crystal  space group  case  functional  remark  ΔE_sub [eV]
tetragonal ordered PbSe0.75Te0.25  P4/mmm, tetragonal  point defect Bi_{Te}, sublattice concentration 1/4  MACE-MPA-0 (machine-learned potential)  -  1.31
tetragonal Ta2Ni3  P4/nmm, tetragonal  point defect Nb_{Ta} (10-fold site), sublattice concentration 1/16  DFT-PBEsol  -  0.25
tetragonal Cs2Sr2AsBi  P4mm, tetragonal  point defect Te_{Bi}, sublattice concentration 1/4  MS0  doubtful: it includes the strain energy of another functional's geometry  -0.70
tetragonal NbMo4  I4/m, tetragonal  point defect Ta_{Nb}, sublattice concentration 1/5  DFT-HSE06  doubtful: it includes the strain energy of another functional's geometry  -0.19
YFeGe  I4/mmm  Sn substituting for Ge, 1 in 10  DFT-r2SCAN  doubtful: it relaxed to a cell whose proportions differ from the given one's by over 8%  0.76
MgPb2Se3  P-3m1  Cl substituting for Se (site 3 of 4), 1 in 18  AM05  doubtful: it includes the strain energy of another functional's geometry  -0.10
cubic Laves phase TiCo2  -  point defect Mo_{Co}, sublattice concentration 1/16  DFT-HSE06  -  -0.60
tetragonal MgPd14Sb  P4/mmm, tetragonal  point defect In_{Pd} (site 1 of 5), sublattice concentration 1/28  DFT-r2SCAN  doubtful  -1.91
monoclinic ordered GaSe0.25S0.75  C2/m, monoclinic  point defect Pb_{Ga} (site 4 of 4), sublattice concentration 1/24  DFT (LDA)  doubtful: it includes the strain energy of another functional's geometry  2.02
perovskite KTaO3  -  point defect Se_{O}, sublattice concentration 1/24  DFT-HSE06  doubtful: it includes the strain energy of another functional's geometry  5.60
Rb2SiS3  C2/m  K substituting for Rb (5-fold site), 1 in 12  PET-OMat-S (machine-learned potential)  -  0.04
monoclinic In4GaAl3P8  Cm, monoclinic  point defect Sn_{Al} (site 2 of 2), sublattice concentration 1/6  r²SCAN+SOC  doubtful: it includes the strain energy of another functional's geometry  2.40
orthorhombic Mg4La2PdAu  Amm2, orthorhombic  point defect Cu_{Au}, sublattice concentration 1/4  PET-OMat-S (machine-learned potential)  -  1.41
orthorhombic SrHfO3  Cmcm, orthorhombic  point defect Ca_{Sr} (4-fold site), sublattice concentration 1/8  DFT (LDA)  doubtful: it includes the strain energy of another functional's geometry  0.12
cubic Fr3Bi  Fm-3m, cubic  point defect Sn_{Bi}, sublattice concentration 1/8  DFT-PBEsol  -  1.38
monoclinic PbCd3Se2Te2  Cm, monoclinic  point defect Bi_{Te} (next to 4 Cd), sublattice concentration 1/8  DFT-r2SCAN  -  1.85